1. initially clean asymmetric-dimer Ge(100)-p(2×2) with F added to a coverage of 1.6 × 10¹⁴ atoms/cm², recoil ejection of F from the surface, F recoil perpendicular to and away from the surface, outermost site, 1 F–Ge surface bond, cell area 1.28 nm², 0 K: r2SCAN+rVV10 on r2SCAN geometries (remark: the same calculation in r2SCAN missed its lab check on differences between elements' cohesive energies) unrelaxed binding energy of F (cost of removal as a neutral atom, all atoms fixed) 4.83 eV
2. clean TiN(100) surface, intact adsorbed CH2, θ = 0.86 nm⁻²: r2SCAN on r2SCAN+rVV10 geometries Φ (with adsorbate) 2.77 eV
3. GeCl(OH)₃···H₂O precursor complex on the gas-phase protolysis pathway to Ge(OH)₄ + HCl, spin-zero state: PW6B95-D3(BJ)//ωB97X-D3(BJ) (remark: not checked against measurements) enthalpy minus the summed enthalpies of the isolated reactants, all at 298 K -29.6 kJ mol⁻¹
4. hexagonal La₂O₃ (P3̄m1, No. 164), Cu substituting for La: r2SCAN with HSE06 band edges (remark: less sure for a partly filled d or f shell; r2SCAN misplaces the host's 4f levels; the host's gap may be too narrow; this method missed its lab check) (3+/2+) charge transition level above the VBM 0.79 eV, (3+/2+) charge transition level below the CBM 4.49 eV, (2+/0) charge transition level above the VBM 1.12 eV, (2+/0) charge transition level below the CBM 4.17 eV, (0/-) charge transition level above the VBM 1.88 eV, (0/-) charge transition level below the CBM 3.40 eV